First-principles data

| Crystal | System | Theory | Remark | Result |
|---|---|---|---|---|
| gas-phase reaction InH2(NEt2) → InH3 + EtN=CHMe | - | PBE0-D3(BJ) | not checked against measurements | H_TS − H_reactants at 298 K, single step 119.6 kJ mol⁻¹; S_TS − S_reactants at 298 K and 1 bar, single step -11 J/(mol K) |
| bare W(110) versus amorphous TiO2 with 4.1 OH per nm² | initial uptake of tetrakis(dimethylamido)hafnium after the inhibitor (dimethylamino)trimethylsilane (100 Pa; a layer with a one-molecule gap in each cell wherever it stays), precursor at 10 Pa | transition-state theory on r²SCAN+rVV10 (no better than guessing on published processes) | this method missed its lab check on sticking probabilities; first steps on ideal surfaces, not a film's selectivity; one patch of a glass that a learned potential made; this approach missed its lab check on selectivity; uptake on TiO2 may be too low; uptake on W(110) may be too high | log10 of the ratio of the uptake rate on W(110) to that on TiO₂ at 150 °C 0.0 |
| Si(100)-(2×1) slab fully H-capped at the dimers, one H per dimer atom | etch step (*Si)2(*SiH)SiF + HF(g) + NH3(g) → (*Si)(*SiH)SiF2 + *SiH + NH3(g) (HF breaking the Si-Si back bond, with NH3 as the proton's relay), periodic surface cell, 1.18 nm² in area | ωB97M-V//r²SCAN+rVV10 | not checked against measurements | co-adsorption energy of both molecules before reaction (negative if bound) -0.99 eV; energy of the separated products relative to the separated reactants -0.89 eV; reaction energy before product desorption, relative to the separated reactants -1.22 eV; energy to desorb the gaseous product 0.33 eV |
| amorphous In-Zn oxide (In:Zn = 1:5) | O atom (neighbours Zn at 2.00 Å (which has 4 O), Zn at 2.00 Å (3 O), Zn at 2.03 Å (4 O), In at 2.19 Å (6 O); 2.61 Å from the defect) at interstitial H (charge -1; as H on metal; nearest metals Zn at 1.7 Å, Zn at 1.7 Å, In at 2.7 Å, In at 3.0 Å and Zn at 3.0 Å) | DFT (r2SCAN) | such values missed their lab check; a learned potential made the glass; usually not the lowest form at this charge | ¹⁷O QCC (C_Q) 1.95 MHz; asymmetry parameter of the nuclear quadrupole interaction 0.74 |
| clean TiN(100) | reaction HfCl4 → HfCl3* + Cl* at a full inhibitor layer of ethanol (bound by EtOH → C2H5O* + ½ H2; 6.7 per nm²), 1.78 nm² of surface per supercell | optB88-vdW//r²SCAN+rVV10 | not checked against measurements | energy change of reaction from isolated reactants to adsorbed products -0.56 eV |
| splitting of Si(OSiH₃)₃-SiH₃ (a cluster standing in for silicon buried under its native oxide film) at its Si-Si bond by OH⁻ dissolved in water | plus 3 explicit H2O, etchant conc. 1 M, proceeding associatively | PBE0-D3(BJ)/SMD//B3LYP-D4 | this method missed its lab check; the change with temperature is unreliable | common logarithm of the transition-state theory (TST) rate per bond per second in 1 molar etchant at 80 °C 4.2 |
| a-InGaO (In:Ga = 3:1) | O atom (bonded to 2 In and 1 Ga; 3.19 Å from the defect) (the lower in shift of 2 such) at an O vacancy (charge 0; the missing O was bonded to 3 In and 1 Ga; nearest metals In at 1.9 Å, In at 2.2 Å, In at 2.5 Å, Ga at 3.1 Å and Ga at 3.5 Å) | DFT (r2SCAN) | not checked against measurements; a learned potential made the glass; it may ionize in a larger cell; includes a lasting rearrangement of the glass; with the core hole its sign may differ | initial-state ΔBE(O 1s) vs. the O mean in the defect-free film -0.23 eV; O 1s BE shift (initial state only, same atom, defective minus pristine) -0.28 eV |
| NH₂N(ads) → NH₂(ads) + N(ads) on the W(110) surface | - | r²SCAN+rVV10//rev-vdW-DF2 | the same calculation in rev-vdW-DF2 missed its lab check | activation energy (E_a) relative to the adsorbed reactant state 0.47 eV |